the study of adsorption in BEEF-vdW (on RPBE's structures) run on B3CoMo3 (space group Cmcm, #63), (130) surface finished: spread of the adsorption energy of CO over BEEF-vdW's ensemble = 0.17 eV
the study of adsorption in BEEF-vdW (on RPBE's structures) run on Nb5O9Sr2 (space group P4/mmm, #123), (001) surface finished: spread of the adsorption energy of CO over BEEF-vdW's ensemble = 0.21 eV
the study of adsorption in BEEF-vdW (on RPBE's structures) run on cubic perovskite BaNbO3, (100) surface finished: spread of the adsorption energy of CO over BEEF-vdW's ensemble = 0.13 eV
the study of adsorption in BEEF-vdW (on RPBE's structures) run on B3W4 (space group Pc, #7), (001) surface, slab: large finished: spread of the adsorption energy of CO over BEEF-vdW's ensemble = 0.11 eV
the study of adsorption in BEEF-vdW (on RPBE's structures) run on Zr3B4 (space group Immm), (001) surface finished: spread of the adsorption energy of CO over BEEF-vdW's ensemble = 0.29 eV
the study of adsorption in BEEF-vdW (on RPBE's structures) run on GePt2 (space group I4/mmm, #139), (101) surface, slab: large finished: spread of the adsorption energy of CO over BEEF-vdW's ensemble = 0.11 eV
the study of adsorption in BEEF-vdW (on RPBE's structures) run on C3Ta2Zr (space group P-3m1, #164), (01-12) surface, slab: large finished: spread of the adsorption energy of CO over BEEF-vdW's ensemble = 0.13 eV